crystal  space group  theory  result
Ga$_{4}$SbPBi$_{2}$  I$\bar{4}$, no. 82  PBEsol  lowest optical phonon at the zone centre (negative if imaginary) 41.53 cm⁻¹
trifluoroarsine (AsF$_{3}$)  Pna2$_{1}$, no. 33  HSE06+D3(BJ)  calculated band gap 6.85 eV
LaHf$_{2}$Hg$_{3}$In$_{6}$  C2/m, no. 12  MACE-MPA-0 (machine-learned potential)  bulk modulus 60 GPa
Li$_{4}$SrSb$_{2}$  R$\bar{3}$m, no. 166  r2SCAN  volume 23.3 Å³/atom